a-InGaZnO (In:Ga:Zn = 3:1:2) with one O atom replaced by F was studied in HISS (remark: a learned potential made the glass; not checked against measurements; a lower hop is often missed; one hop doesn't show how mobile it is; the sites that gave a value needn't be typical), where its site-to-site standard deviation of the lowest single-hop migration barrier of F in charge state +1 equals 0.58 eV.
W on In's site with added H (charge +4; 4.5 Å into the amorphous In3GaZn2O8 from the interface; nearest its centre are O at 1.3 Å, W at 1.5 Å and H at 1.5 Å) in a stack of amorphous In3GaZn2O8 capped with amorphous HfO2 was studied in PBEsol on HSE06 geometries (remark: atoms' shifts narrowly missed their lab check; one small model of the interface; includes a wider rearrangement of the stack), where its initial-state shift in the 2p binding energy of one zinc atom caused by the defect centered 3.8 Å away equals 0.75 eV, its initial-state shift in the 3d binding energy of one indium atom caused by the defect centered 4.0 Å away equals 0.50 eV, its initial-state shift in the 1s binding energy of one oxygen atom caused by the defect centered 4.3 Å away equals 0.63 eV, its initial-state shift in the 2p binding energy of one gallium atom caused by the defect centered 4.5 Å away equals 0.47 eV and its initial-state shift in the 1s binding energy of one oxygen atom caused by the defect centered 4.5 Å away equals 0.61 eV.
a bilayer of GaSe-type In2SSe (S-In-In-Se from the bottom) in AbbA AccA stacking (sites labeled bottom to top, uppercase for anions and lowercase for cations) was studied in optB86b-vdW (remark: not checked against measurements), where its electrostatic potential jump from the vacuum below to the vacuum above equals 474.2 mV.
Within PBE0-D3(BJ) on r²SCAN+rVV10 geometries, the reaction Al-O + HF → Al-F + H-O of one molecule with one Al-O bond in a-LaAlO3 (local environment of one typical 1.79 Å bond: 4 O around the attacked Al, 2 Al and 1 La around the leaving O, whose remaining bonds make 93° and 126° with that bond) (remark: the same calculation in r2SCAN+rVV10 missed its lab check on reaction energies; a learned potential made the glass; other bonds change too; the search is unsure in glasses with a metal; the molecule falls apart with no barrier; the attacked bond doesn't fully break; includes a lasting rearrangement of the glass) is found to have an energy change on reaction, starting from the free gas and the gas-free glass (negative when favoured) of -0.56 eV.
Within HSE, Ga_Al–Zn_Al in α-Al2O3 (charge 0, spin 1/2, about C1 symmetry, nucleus: O with 3 Al at 1.88 to 2.02 Å, with the most spin) (remark: HSE06, which gave the structure, may spread the hole too far) is found to have a ¹⁷O HFC principal value A_ii (lowest in magnitude) of 54.5 MHz, a ¹⁷O A-tensor eigenvalue of intermediate magnitude of 54.7 MHz, an oxygen-17 hyperfine interaction tensor eigenvalue farthest from zero of -243 MHz and a core-polarization contribution to the ¹⁷O isotropic hyperfine coupling constant of 83.6 MHz.
O interstitial in 3:2:1 (In:Ga:Zn) amorphous In-Ga-Zn oxide (Fermi level at the conduction band edge, relative to ½O2) was studied in HSE06 (relaxed in HSE06) (remark: a learned potential made the glass; not checked against measurements, and a related check on crystals missed), where its site-to-site standard deviation of the formation energy in charge state -1 equals 0.16 eV and its site-to-site standard deviation of the formation energy in charge state -2 equals 0.28 eV.
Within r²SCAN+rVV10, a shorted capacitor of polar (Pca21) Hf0.5Zr0.5O2 (001) between RuAl(110) electrodes (10 cation planes thick, ordered alloy, CsCl-type RuAl strained to fit the film, abrupt single-domain model, polarization counted from cubic fluorite, at the interface that the polarization points away from) (remark: not checked against measurements) is found to have a vertical distance between the outermost film cations and the electrode's surface plane of 2.72 Å, a first-layer buckling of the electrode of 0.28 Å, a σ_Bader (electrode half next to the interface) of 3.94 e/nm², a ⟨q_Bader⟩ of the film's outermost O atoms of -1.40 e and a maximum height of the film's O atoms above its outermost cation plane of 1.57 Å.
The etch step (*N)2(*NH)SiF + HF(g) → (*N)2SiF2···*NH2 (HF adding across the Si-N back bond (to *NH), with a neighbouring group of the surface as the proton's relay) on β-Si3N4(0001) with surface densities of 6.0 NH2/nm² and 6.0 NH/nm² (1.50 nm² slab cell) was studied in HSE06-D3(BJ)//r²SCAN+rVV10 (remark: r2SCAN+rVV10 missed its lab check on barriers; a higher saddle may lie on the way; other bonds change too), where its barrier height measured from the adsorbed state equals 1.40 eV and its ΔE_TS (relative to the separated reactants) equals 0.69 eV.
Within r²SCAN ΔSCF on r²SCAN+rVV10 geometries, an O atom (bonded to C, and to 2 Ga of the surface) of intact adsorbed HCOOH on bare (010) face of beta-Ga2O3 (coverage 0.73 × 10¹⁴ cm⁻²) (remark: its lab check passed, but had no case like this; the surface is metastable, as it has a lower form; at best metastable, as a reacted form is lower; a bond of the surface opens) is found to have a BE(O 1s) relative to E_vac of the surface prior to adsorption (single-line experimental calibration) of 537.44 eV, an O 1s binding energy shift relative to the substrate peak of 1.10 eV, an initial-state contribution to the substrate-referenced oxygen 1s binding-energy shift of 0.72 eV and an O 1s final-state shift vs. the substrate line of 0.38 eV.
Within r²SCAN with HSE06 band edges, Sn on C's site in Si2CN4 (Aea2) is found to have a ZPL energy for electron capture by the 0 charge state of 3.01 eV, a relaxation energy E_rel (electron capture, initial charge 0) of 1.45 eV, a mean phonon energy ħω for electron capture at q = 0 of 61 meV, a lower limit on the Huang–Rhys factor for electron capture by a center of charge 0 of 24.0, a classical ΔE_b for nonradiative electron capture at charge 0 of 0.41 eV and a photoluminescence linewidth at room temperature for recombination of a conduction-band electron with the defect in charge state 0 of 0.77 eV.
Within r²SCAN+rVV10, tetragonal (P42/nmc) Hf0.25Zr0.75O2 with Ga on 12.5% of the cation sites and compensating vacancies on 3.12% of the O sites (stress-free, one quasi-random Zr21Hf7Ga4O62 cell) (remark: not checked against measurements; the tetragonal cell is distorted, and is tetragonal only on average) is found to have a direction-averaged optical permittivity of 4.86.
Ir(CH2CHCH2)3 adsorbed on Ir(111) precovered with 3.7 NH per nm² (1.61 nm² cell) was studied in rev-vdW-DF2 (remark: this method missed its lab check on clean surfaces; the layer rearranges into a lower form than its reference; the search may have missed a lower arrangement of the layer), where its surface binding energy of the adsorbate, E_b (negative if bound) equals -0.75 eV.
Mg,Ta:HfO2, orthorhombic Pbcn, 3.12% Mg + 6.25% Ta on cation sites (relaxed lattice parameters and positions (zero stress), one Hf29Ta2MgO64 SQS, no configurational averaging) was studied in GGA-PBEsol (remark: not checked against measurements), where its pseudocubic short-axis length equals 4.889 Å, its second-longest pseudocubic lattice parameter equals 5.189 Å and its longest pseudocubic axis equals 5.710 Å.
the crystal of Pb(C4H10NS)2 (C4H10NS, SMILES CN(C)CC[S-]) (molecular crystal, space group P212121, 4 formula units per primitive cell, an ordered model of a disordered crystal) was studied in rev-vdW-DF2, where its mean Pb-S bond length equals 2.691 Å, its shortest S···H contact between neighbouring molecules equals 2.78 Å, its minimum intermolecular H–H distance equals 2.17 Å, its shortest C···H contact between neighbouring molecules equals 2.82 Å and its shortest Pb···S contact between neighbouring molecules equals 3.89 Å.
Within HSE, P_Zn in ordered Mg0.25Zn0.75Se (P-43m) (ordered phase of the alloy) is found to have a maximum stable charge state of 3 e and a lower end of the stable charge-state range of -1 e.
C_O in hexagonal La2O3 (P-3m1) (overall spin moment 1 μB when the defect charge is +1, 2 μB when it is 0, metastable arrangement when it is +1) was studied in HISS (remark: one charge is never the lowest (negative U); a lower electronic state was found; such barriers missed their lab check, and real ones can be far lower), where its Marcus activation energy for electron capture by the defect in charge state +1 equals 2.33 eV.
Ni_Ba in rhombohedral BaTiO3 (R3m) was studied in HSE, where its nearest-neighbour distance d_NN of Ni (neighbour: O), charge +2 equals 1.77 Å, its off-center displacement of Ni (charge state +2) equals 1.45 Å, its nearest-neighbour distance d_NN of Ni (neighbour: O), charge +1 equals 1.80 Å, its off-center displacement of Ni (charge state +1) equals 1.47 Å, its nearest-neighbour distance d_NN of Ni (neighbour: O), charge 0 equals 1.95 Å and its off-center displacement of Ni (charge state 0) equals 1.23 Å.
Within HSE06 on r²SCAN geometries, a Zn atom (bonded to 3 O; to 4 O without the defect; 2.44 Å from the defect) at an O vacancy (charge +2; the missing O was bonded to 4 Zn; nearest metals Zn at 1.8 Å, Zn at 2.1 Å, Zn at 2.4 Å, Zn at 2.5 Å and Ga at 3.0 Å) in non-crystalline Ga-Zn oxide of metal composition Ga:Zn = 1:1 (remark: such values missed their lab check; a learned potential made the glass) is found to have a ⁶⁷Zn quadrupole coupling constant (C_Q) of 45.1 MHz.
adsorbed CH3OH → adsorbed CH3O + adsorbed H on η2-CuAl(001) with Al/Cu termination, lattice axes labelled so that b < c < a was studied in harmonic transition-state theory on r²SCAN+rVV10//rev-vdW-DF2 (remark: the same calculation in rev-vdW-DF2 missed its lab check on barriers), where its log10 of the rate constant of the forward reaction in s⁻¹ at 200 °C equals 7.7, its log10 of the rate constant of the forward reaction in s⁻¹ at 300 °C equals 8.6, its log10 of the rate constant of the forward reaction in s⁻¹ at 400 °C equals 9.2, its log10 of the reverse rate constant in s⁻¹ at 300 °C, per site at unit coverages equals 2.2 and its log10 of the reaction probability per gas-surface collision at 300 °C equals 0.0.
Within rev-vdW-DF2, CNH* → NH* + C* on Al/Ru-terminated RuAl(110) (remark: this method missed its lab check) is found to have a forward activation barrier from the adsorbed reactant of 0.98 eV.
Within TASK, an As monovacancy near the interface of Al2O3-capped, In-terminated InAs(001) (InAs side of interface 1 (upper cation-terminated (001) face, against Al2O3), 2.0 Å deep, coordinated by 4 In) (remark: one site in one model; includes a wider rearrangement of the stack; the defect moves or rebonds away from this site; not converged with the cell's size; the same calculation in HSE06 missed its lab check) is found to have an effective correlation energy U_eff at charge state -2 of -0.70 eV.
the first transition state in the aqueous cleavage of the Si-H bond of Si(SiH3)3-H (a cluster model of silicon) by F⁻ (2 further explicit waters, etchant at 1 mol/L, associative path; at this point: Si-F forms) was studied in ωB97M-V/SMD//B3LYP-D4, where its Si–H(leaving group) Wiberg bond index equals 0.93, its IAO-derived charge of the silicon center equals 0.23 e, its IAO charge on the leaving H equals -0.13 e and its forming-bond Si–F Wiberg index equals 0.16.
a reaction intermediate of NiCl2 + N2H4 → Ni(NH2)2Cl2 (oxidative addition, gas phase) (triplet spin state, new bonds formed and old bonds not yet broken) was studied in PBE0-D3(BJ)//ωB97X-D3(BJ) (remark: not checked against measurements), where its relative enthalpy ΔH at 298 K (isolated reactants taken as zero) equals -116.1 kJ/mol.
Within r²SCAN+rVV10, the band of the torsion of SiH bonded to Ge (mixed with the bend of H bonded to Ge and Si; one mode per cell) at the reacting site after the step SiH3* → SiH* + H2(g) (at two bonded surface atoms (Ge-SiH3 and Ge-H)) on otherwise H-terminated Ge(110) (1.4 nm² per periodic cell) (remark: not checked against measurements; the product may have lower forms) is found to have an IR intensity per cell with the field normal to the surface of 0.2 km/mol.
Those unreacted Si-H bonds that were held in place (3 per cell) around the step N-H* + SiMe3(NMe2) → N-SiMe3* + HNMe2 on 2×1-reconstructed (100) face of silicon with each row consisting of identically oriented NH2–Si–Si–H dimers (1.2 nm² per periodic cell) was studied in finite-field PBEsol (remark: not checked against measurements; each bond is taken as a local mode), where its pre-reaction IR intensity summed over their stretching modes, with the field perpendicular to the surface equals 52 km/mol.
Mg in place of one Ti atom 0.4 Å below the Si/Ti-terminated TiSi(210) surface (axes b < c < a) was studied in r²SCAN+rVV10 on rescaled rev-vdW-DF2 geometries (remark: the same calculation in rev-vdW-DF2 missed its lab check on pure metals), where its formation energy of substitutional Mg on the Ti site (referenced to the elemental solids) equals 0.90 eV and its segregation energy E_seg with respect to the same type of site at a depth of 5.1 Å (negative if this site is favoured) equals -1.55 eV.
the gas-phase dissociative ionization e⁻ + Si(GeH3)(NMe2)3 → Si(NMe2)3 + GeH3⁺ + 2 e⁻ was studied in ωB97M-V//ωB97X-D3(BJ) (remark: not checked against measurements), where its E_th (thermochemical, 0 K) equals 11.15 eV.
La on Zr's site next to W on Hf's site in HfZrO4 (Pc) (polar orthorhombic phase, Hf and Zr in alternate (001) planes, charge -3, spin 1, about C1 symmetry, nucleus: Zr with 7 O at 2.06 to 2.22 Å, 3.46 Å from the atom with the most spin) was studied in HSE (remark: not checked against measurements), where its C_Q(⁹¹Zr) equals 24.4 MHz and its asymmetry of the EFG tensor equals 0.63.
Mg_C–N_C in diamond (C) (most stable geometry for each charge state) was studied in DD-r²SCAN, where its lowest eigenvalue of the elastic dipole tensor in charge state -1, with the Fermi level at the VBM (positive for lattice expansion) equals 29.1 eV, its intermediate principal value of the force dipole tensor (elastic dipole, positive for dilation of the crystal) in the -1 charge state, E_F at the valence band top equals 30.0 eV and its highest principal component of the elastic dipole tensor, P_max (charge state -1, Fermi level at the valence band maximum, positive for expansion of the host) equals 30.0 eV.
Within r²SCAN+rVV10, a ferroelectric Pca2_1 Hf0.5Zr0.5O2(001) film sandwiched between Ti-terminated TiN(111) electrodes under short-circuit conditions (8 cation planes thick, ordered alloy, rock-salt TiN strained to fit the film, abrupt single-domain model, polarization counted from cubic fluorite, with Nb in place of all the outermost cations and 1/2 O added for each outermost cation at its top interface, polarized toward the top interface, planes counted from the interface that the polarization points away from) (remark: not checked against measurements) is found to have an out-of-plane polar cation–anion displacement δ_z in cation plane 8 of 0.18 Å.
Within transition-state theory with Eckart tunneling on CCSD(T)//ωB97X-D3(BJ), Ta(CH3)3Cl2 + HI → Ta(CH3)2Cl2I + CH4 (gas-phase protonolysis) (remark: the same calculation in ωB97M-V missed its lab check on rates; its basis overbinds saddles with such heavy atoms, so the barrier is probably too low) is found to have a log10 k at 100 °C (high-pressure limit, k in cm³ molecule⁻¹ s⁻¹) of -17.8, a log10 k at 200 °C (high-pressure limit, k in cm³ molecule⁻¹ s⁻¹) of -16.9, a log10 k at 300 °C (high-pressure limit, k in cm³ molecule⁻¹ s⁻¹) of -16.3 and a log10 k at 400 °C (high-pressure limit, k in cm³ molecule⁻¹ s⁻¹) of -15.9.
Within HSE, Si on Hf's site next to Si on Hf's site in HfSiO4 (I41/amd) (charge -1, spin 1/2, about C1 symmetry, nucleus: O with 2 Si at 1.60 to 1.63 Å, 2.75 Å from the atom with the most spin) (remark: this charge is never the stable one) is found to have a net p-electron spin within the atom's projector augmented-wave sphere of 0.029 electrons.